amorphous In-Zn oxide (In:Zn = 1:3), Zn atom (bonded to 4 O at 1.94 to 2.03 Å), defect-free, quenched sample 3 / r2SCAN meta-GGA (remark: such values missed their lab check; a learned potential made the glass) / ⁶⁷Zn quadrupole coupling constant (C_Q) 34.5 MHz / electric-field-gradient (EFG) asymmetry η 0.37
amorphous InGaZnO4, Zn atom (bonded to 4 O; 3.24 Å from the defect) at interstitial H (charge -1; as H on metal; nearest metals Ga at 1.6 Å, In at 2.5 Å, In at 2.8 Å, In at 3.1 Å and Ga at 3.2 Å) / HSE06 on r2SCAN geometries (remark: such values missed their lab check; a learned potential made the glass; usually not the lowest form at this charge; the sign means little, as η is near 1) / ⁶⁷Zn quadrupole coupling constant (C_Q) -20.0 MHz